Simulation summary

Ba2SnTiO6 in Amm2, ε_[010] = +3%, uniaxial by PET-OMat-S (machine-learned potential) => V/N 14 Å³ per atom
VHfCN in P4/mmm, biaxial ε_∥ = -2%, (001) plane by MACE-MPA-0 (machine-learned potential) => V/N 10 Å³ per atom
TiWGe2 in Pmm2 by r²SCAN => V/N 16 Å³ per atom
TiMo2Si6 in C222 by DFT-LDA => V/N 13 Å³ per atom